Simulation summary

Compound  Space group  Functional  Mean distance from Ag to its 6 nearest neighbours [Å]
ScCu2Ag3  Imm2  r²SCAN  2.731